Task: estimate the r²SCAN on r²SCAN+rVV10 geometries result for one H2 molecule in borophosphosilicate glass with three B and two P to 14 Si (modelled as Si28B6P4O75) (at one cell's lowest site, centred 3.06 Å from the nearest atom of the undisturbed glass, closest contact H to O 2.73 Å) (remark: not checked against measurements; the glass is a bond-switching model).
Answer: solution energy (relative to the free gas, negative if bound) -0.06 eV

Q: What does transition-state theory on r²SCAN+rVV10 give for one Xe atom in low-density amorphous SiO2 (remark: not checked against measurements; the glass is a bond-switching model; may hold only below about 10^4 Pa; uncertain by an order of magnitude or more; a real film may be far more permeable; in some cells the top is approximate, as no saddle converged)?
A: The log10 permeability in mol/(m s Pa) at 25 °C (dilute-gas limit, median of 5 cells) is -21.3.

Q: What does transition-state theory on optB88-vdW//r²SCAN+rVV10 give for Ge2H6 adsorbed on bare Si(100), with buckled dimers (p(2×2)) (1.18 nm² cell) (remark: not checked against measurements)?
A: The Arrhenius activation energy of molecular desorption at 250 °C is 0.68 eV, the log10 of the rate coefficient for molecular desorption in s⁻¹ at 150 °C is 7.9, the log10 of the rate coefficient for molecular desorption in s⁻¹ at 250 °C is 9.5, the log10 of the rate coefficient for molecular desorption in s⁻¹ at 350 °C is 10.5 and the log10 of the rate coefficient for molecular desorption in s⁻¹ at 450 °C is 11.3.

Task: estimate the r²SCAN + Boltzmann transport with a constant relaxation time result for face-centered cubic elemental lithium (structure optimized with r2SCAN) (remark: this method missed its lab check on Hall coefficients for a constant mean free path).
Answer: initial slope dρ_H/dB of the ordinary Hall resistivity at 295 K (negative if electron-like) -1.23 ×10⁻¹⁰ m³/C

Task: estimate the r²SCAN+rVV10 result for polar orthorhombic (Pca21) ZrO2 with Al on 6.25% of the cation sites and compensating vacancies on 1.56% of the O sites (on a (001) polar-phase template at -3% epitaxial strain, in its own energetically favored orientation, one Zr30Al2O63 quasirandom configuration).
Answer: Al effective coordination number 5.0, mean interatomic distance from Al to its bonded neighbors 1.895 Å, Zr effective coordination number 6.5, mean interatomic distance from Zr to its bonded neighbors 2.129 Å, O effective coordination number 3.3 and mean interatomic distance from O to its bonded neighbors 2.111 Å

Task: estimate the ωB97M-V/SMD//B3LYP-D4 result for the aqueous cleavage of the Si-N bond of Si(OSi(OH)3)(OH)2-NHSiH3 (a cluster model of nitride with silica on it) by OH⁻ (microsolvated by 3 extra waters, 1 mol/L etchant, associative route) (remark: this method missed its lab check).
Answer: product complex (PC) electronic energy relative to infinitely separated reactants -140.0 kJ mol⁻¹

Q: What does LDA on r²SCAN+rVV10 geometries give for Li substituting for Zn at the 180° domain wall on (11-20) in wurtzite ZnO (armchair IDB, q = -1, 1 defect per 116 Å² of wall, rigid planar wall motion) (remark: not checked against measurements)?
A: The clean-wall barrier for an equal wall area is 1.039 eV.

Task: estimate the ωB97X-D3(BJ) result for the transition state of the gas-phase ligand exchange RhF6 + Al(CH3)3 → Rh(CH3)F5 + Al(CH3)2F (quartet path, step 2 of 2).
Answer: r(Al–F) for the bond made in the reaction 1.78 Å and bond order (Mayer) of the Al–F bond formed on going from reactants to products 0.61

Task: estimate the r2SCAN result for Fe_i in zinc-blende gallium monoarsenide.
Answer: minimum Fe–As interatomic distance in charge state +2 2.46 Å, minimum Fe–Ga interatomic distance in charge state +1 2.52 Å and minimum Fe–Ga interatomic distance in charge state 0 2.46 Å

Q: What does LAK ΔSCF on r²SCAN geometries give for an O atom (of a hydroxyl; neighbours Ga at 1.98 Å (which has 5 O), Ga at 2.04 Å (5 O), Zn at 2.40 Å (5 O); H at 0.963 Å; 0.96 Å from the defect) at interstitial H (charge -1; as a hydroxyl; nearest metals Ga at 2.6 Å, Ga at 2.6 Å, Zn at 3.1 Å, Zn at 3.1 Å and Zn at 3.2 Å) in amorphous InGaZnO4 generated with a cooling rate of 3 K/ps (remark: a learned potential made the glass; metals trap two of the electrons, and in HSE06 such forms are almost never as stable as charge +1; includes a lasting rearrangement of the glass; without the cell's charged background, about 0.2 eV higher per unit of positive charge)?
A: The ΔBE(O 1s) relative to the O mean in the defect-free film is 1.77 eV.

Task: estimate the B3LYP-D4/C-PCM result for the first intermediate on the aqueous Si–N cleavage pathway for HF-assisted water attack on the silicon nitride cluster Si(NHSiH3)2F-NHSiH3 (3 further explicit waters, etchant at 1 mol/L, associative path; at this point: adduct).
Answer: interatomic distance r(Si-N) for the bond to the departing group 1.797 Å, Si–O bond distance (new bond) 1.911 Å and ∠(new bond, bond to LG) 90 deg

Q: What does PBE0-D3(BJ)//ωB97X-D3(BJ) give for the electron-impact fragmentation of WFCl3 gas into the cation WFCl2⁺ and the atomic anion Cl⁻ (remark: not checked against measurements; a ground state's spin is unsure)?
A: The thermochemical reaction threshold ΔE(0 K) is 8.56 eV.

Q: What does r²SCAN+rVV10 give for monoclinic (P21/c) Hf0.25Zr0.75O2 with Ce on 3.12% of the cation sites (stress-free, one quasi-random Zr24Hf7CeO64 cell)?
A: The Ce effective coordination number is 6.7, the mean interatomic distance from Ce to its bonded neighbors is 2.249 Å, the Zr effective coordination number is 6.7, the mean interatomic distance from Zr to its bonded neighbors is 2.143 Å, the Hf effective coordination number is 6.7 and the mean interatomic distance from Hf to its bonded neighbors is 2.131 Å.

Q: What does LAK on r²SCAN geometries give for a Ga atom (bonded to 5 O; 3.72 Å from the defect) at interstitial H (charge +1; as a hydroxyl; nearest metals Ga at 2.4 Å, Ga at 2.4 Å, Ga at 2.9 Å, Ga at 3.1 Å and Ga at 3.7 Å) in amorphous Ga-Zn oxide (Ga:Zn = 1:1) (remark: such values missed their lab check; a learned potential made the glass)?
A: The ⁷¹Ga quadrupole coupling C_Q (eQV_zz/h) is -9.8 MHz.

Q: What does harmonic transition-state theory on r²SCAN+rVV10//rev-vdW-DF2 give for Si(CH3)3* dissociation into Si(CH3)2* and CH3* on Cu(111) (remark: the same calculation in rev-vdW-DF2 missed its lab check on barriers; only an estimate, as no saddle converged)?
A: The log10 of the rate constant of the forward reaction in s⁻¹ at 200 °C is 1.7, the log10 of the rate constant of the forward reaction in s⁻¹ at 300 °C is 3.7, the log10 of the rate constant of the forward reaction in s⁻¹ at 400 °C is 5.0 and the log10 of the site-normalized backward rate constant in s⁻¹ at unit coverages, 300 °C is 8.7.

Q: What does transition-state theory on HSE06-D3(BJ)//r²SCAN+rVV10 give for (cyclopentadienyl)tris(dimethylamido)hafnium adsorbed on a full inhibitor layer of hexafluoroacetylacetone (enol) (bound by Hhfac + OH* → C5HO2F6* + H2O; 2.5 per nm²), less one molecule per cell, on amorphous HfO2 with 6.7 OH per nm² (1.19 nm² cell) (remark: not checked against measurements; one patch of a glass that a learned potential made; the reference layer relaxed to a lower form; with estimated vibrations)?
A: The Arrhenius activation energy of molecular desorption at 250 °C is 0.89 eV, the log10 of the rate coefficient for molecular desorption in s⁻¹ at 150 °C is 8.5, the log10 of the rate coefficient for molecular desorption in s⁻¹ at 250 °C is 10.5 and the log10 of the rate coefficient for molecular desorption in s⁻¹ at 350 °C is 11.9.

Q: What does transition-state theory on RPBE//r²SCAN+rVV10 give for the etch step *OH + *OH → *O + H2O(g) (H2O forming from OH and a neighbouring OH; once the site has reacted with 2 HF) on bare anatase TiO2(101) (1.16 nm² cell) (remark: not checked against measurements; the initial surface may have a lower form; the products lie above the transition state)?
A: The log10(k/s⁻¹) for barrier crossing at 25 °C is 1.7, the log10(k/s⁻¹) for barrier crossing at 250 °C is 6.1 and the log10(k/s⁻¹) for barrier crossing at 600 °C is 8.4.

Task: estimate the B2GP-PLYP-D3(BJ)//ωB97X-D3(BJ) result for gas-phase CClI2 fragmenting into CI2 and atomic chlorine (remark: not checked against measurements).
Answer: bond dissociation energy at 0 K 3.11 eV

Q: What does optB88-vdW//rev-vdW-DF2 give for the reaction H2* + F* → HF* + H* on Al-terminated RuAl(100) (remark: not checked against measurements)?
A: The reaction energy relative to isolated adsorbed species, without coadsorbate interactions is 1.66 eV.

Q: What does B2GP-PLYP-D3(BJ)//ωB97X-D3(BJ) give for the gas-phase ion-pair formation e⁻ + SiMeF → SiF⁺ + CH3⁻ + e⁻ (remark: not checked against measurements)?
A: The thermochemical reaction threshold ΔE(0 K) is 10.50 eV.

Q: What does r²SCAN+rVV10 give for Cl substituting for Si at the coincidence interface of C54 TiSi2(001) with two sheets of graphene (one solute atom per 0.59 nm², matched at 1:4 surface cells, rotated by 0.1°, graphene strained by -2.8% and -3.4%, with a the shortest axis and c the longest) (remark: not checked against measurements; an idealized interface, with no sites tried inside the graphene)?
A: The lowest segregation energy, referenced to a substitutional site in bulk TiSi2 (negative values favour segregation) is -2.64 eV.

Q: What does rev-vdW-DF2//r²SCAN+rVV10 give for the reaction Ru(C6H6)(chd) → Ru(chd)* + C6H6* (Ru(C6H6)(chd) = (benzene)(1,3-cyclohexadiene)ruthenium) at a full inhibitor layer of aniline (bound by aniline → C6H6N* + ½ H2; 1.9 per nm²) on clean (0001) surface of ruthenium (in-plane cell area 1.57 nm²) (remark: not checked against measurements; a spectator ligand has slipped on or left its metal; the inhibitors move aside, over an unknown barrier)?
A: The adsorbed-product state energy with respect to the isolated reactants is -0.74 eV.

Q: What does r2SCAN give for wurtzite Al0.67Sc0.33N with La on 12.5% of the cation sites (stress-free, one quasi-random Al26Sc16La6N48 cell, single domain) (remark: not checked against measurements)?
A: The elastic constant C11 is 231 GPa, the elastic constant C12 is 133 GPa, the elastic constant C13 is 115 GPa, the elastic constant C33 is 207 GPa and the elastic constant C44 is 77 GPa.

Task: estimate the r2SCAN result for Pd on W's site at the top of the slip by 1/2[11-1] on (112) in W [Im-3m].
Answer: Bader charge of Pd at the site nearest the fault plane -0.80 e, nearest-neighbour distance of Pd at the site closest to the fault plane 2.695 Å, Bader charge on Pd in the bulk-like region far from the fault -0.78 e, nearest-neighbor distance of Pd far from the fault 2.772 Å and defect relaxation volume away from the fault, in the bulk-like region -0.6 Å3

Task: estimate the HSE06 result for Li_i in diamond-cubic germanium [No. 227] (minimum-energy configuration at every charge state).
Answer: E_f(strained) − E_f(unstrained) for q = +1 at EF = E_VBM, hydrostatic ΔV/V0 = -1.5% 57 meV, E_f(strained) − E_f(unstrained) for q = +1 at EF = E_VBM, hydrostatic ΔV/V0 = +1.5% -55 meV, ΔE_form (-2% biaxial strain, (001) plane, q = +1, EF at VBM) 203 meV, ΔE_form (+2% biaxial strain, (001) plane, q = +1, EF at VBM) 85 meV, ΔE^f (q = +1, EF = Ev, σ ∥ [110], ε = -1%) 92 meV and ΔE^f (q = +1, EF = Ev, σ ∥ [110], ε = +1%) 20 meV

Task: estimate the r2SCAN result for an extra Ag atom in amorphous Cu50Zr50 (relaxed from the largest voids, mean over sites) (remark: this method missed its lab check; a learned potential made the glass; other atoms move most in some hops; single hops understate the barrier to diffusion).
Answer: migration barrier of the lowest-energy single hop, relative to its starting site 1.02 eV

Task: estimate the r²SCAN-D4//ωB97X-D3(BJ) result for the electron-impact fragmentation of FeH(CO)2 gas into the cation Fe(CO)2⁺ and the atomic anion H⁻ (remark: not checked against measurements; a ground state's spin is unsure).
Answer: thermochemical reaction threshold ΔE(0 K) 8.49 eV

Q: What does HSE06 + Boltzmann transport with a constant mean free path give for PtLaGe [No. 109] (structure optimized with r2SCAN) (remark: not checked against measurements)?
A: The Δρ⊥/ρ0 (orbital, averaged over three axes, Bλ = 100 T·nm) is 1.3 %, the Δρ⊥/ρ0 (orbital, averaged over three axes, Bλ = 1000 T·nm) is 39 %, the orbital LMR at B × MFP = 100 T nm (mean of three axes) is 0.31 % and the orbital LMR at B × MFP = 1000 T nm (mean of three axes) is 8.4 %.

Task: estimate the DD-RSH-CAM result for Ta_Sc in Al7ScN8 [No. 8] (ordered alloy).
Answer: minimum Ta–N interatomic distance in charge state +2 1.91 Å, magnitude of the Ta displacement from its lattice site for defect charge +2 0.01 Å, minimum Ta–N interatomic distance in charge state +1 1.94 Å, magnitude of the Ta displacement from its lattice site for defect charge +1 0.11 Å, minimum Ta–N interatomic distance in charge state 0 2.03 Å and magnitude of the Ta displacement from its lattice site for defect charge 0 0.24 Å

Task: estimate the PBEsol result for AlN (wurtzite), Mg content 16.7% and Zr content 16.7% of cation sites ((0001) layer biaxially strained by -1%, one Al32Mg8Zr8N48 quasirandom cell, no configurational averaging) (remark: not checked against measurements).
Answer: stiffened longitudinal acoustic velocity along c 8.58 km s⁻¹

Task: estimate the ωB97M-V without VV10//ωB97X-D3(BJ) result for gaseous SiMe (name: methylsilicon).
Answer: total dipole moment 1.07 D

Q: What does PBE0-D3(BJ)/SMD//B3LYP-D4 give for the aqueous cleavage of the Ge-N bond of Ge(OH)3-NHGeH3 (a cluster model of germanium oxynitride) by acid hydrolysis with H3O⁺ (microsolvated by 3 extra waters, 1 mol/L etchant, associative route) (remark: this method missed its lab check)?
A: The overall free-energy barrier ΔG‡ (25 °C, largest climb from the reactants or any earlier minimum) is 43.5 kJ mol⁻¹ and the log10(k_Eyring/s⁻¹) per bond at 25 °C with 1 mol/L etchant is 5.2.